Simulation summary

formula & symmetry & functional & calculated least direct gap [eV] \\
\hline
Mn2CaSb2 & P-3m1, #164 & DFT-HSE06 & 1.96 \\
Y2GeI2 & R-3m & DFT-HSE06 & 1.04 \\
RbScF4 & P4/mmm & DFT-r2SCAN & 6.56 \\
double perovskite NbScSr2O6 & P2_1/c, #14 & DFT-HSE06 & 4.61 \\